{"compound": "clean m-HfO2(-111)", "system": "surface O atom (bonded to 2 Hf, and to Ta of the adsorbate; 0.1 Å above the adsorbate-free surface's top heavy atom) beside reacted TaF5 (split into F4Ta (on Hf and O) and F (on Hf)), adsorbed at a surface density of 0.76 × 10¹⁴ per cm²", "method": "PBEsol ΔSCF on r2SCAN+rVV10 geometries", "remark": "its lab check passed, but had no case like this; other products may be lower", "O 1s binding energy (referenced to the vacuum level of the adsorbate-free surface, calibrated to one measured line) [eV]": 535.99, "O 1s binding energy shift relative to the substrate peak [eV]": 0.33}
{"compound": "clean surface of Al2O3 in the amorphous phase", "system": "surface O atom (bonded to 2 Al, and to In of the adsorbate; 0.1 Å above the adsorbate-free surface's top heavy atom) beside reacted InMe3 (split into C2H6In (on O) and CH3 (on Al)), adsorbed at a surface density of 0.90 × 10¹⁴ per cm²", "method": "PBEsol ΔSCF on r2SCAN+rVV10 geometries", "remark": "its lab check passed, but had no case like this; one small patch, and a learned potential made the glass; other products may be lower", "O 1s binding energy (referenced to the vacuum level of the adsorbate-free surface, calibrated to one measured line) [eV]": 536.07, "O 1s binding energy shift relative to the substrate peak [eV]": -0.82}
{"compound": "hydroxylated hexagonal La2O3(0001) (10.0 OH/nm²)", "system": "surface O atom (bonded to H and 2 La, and to Hf of the adsorbate; donating an H bond to O; 0.1 Å above the adsorbate-free surface's top heavy atom) beside the adsorbed product of the step O-H* + Hf(NEtMe)4 → O-Hf(NEtMe)3* + HNEtMe, adsorbed at a surface density of 0.83 × 10¹⁴ per cm²", "method": "PBEsol ΔSCF on r2SCAN+rVV10 geometries", "remark": "its lab check passed, but had no case like this; one of several forms of this termination; the surface is metastable, as it has a lower form; the product may have lower forms; a little less sure, as it converged slowly", "O 1s binding energy (referenced to the vacuum level of the adsorbate-free surface, calibrated to one measured line) [eV]": 534.68}
{"compound": "OH-terminated α-cristobalite SiO2(101) bearing 4.9 single Si–OH groups per square nanometer", "system": "surface O atom (bonded to Si, and to Al of the adsorbate; 0.3 Å below the adsorbate-free surface's top heavy atom) beside the adsorbed product of the step O-AlMe(OiPr)* → O-AlHMe* + Me2C=O (earlier: AlMe2(OiPr) monomer binds at O-H and loses Me as CH4), adsorbed at a surface density of 0.61 × 10¹⁴ per cm²", "method": "PBEsol ΔSCF on r2SCAN+rVV10 geometries", "remark": "its lab check passed, but had no case like this; the product may have lower forms", "O 1s binding energy (referenced to the vacuum level of the adsorbate-free surface, calibrated to one measured line) [eV]": 536.72, "O 1s binding energy shift relative to the substrate peak [eV]": -1.22}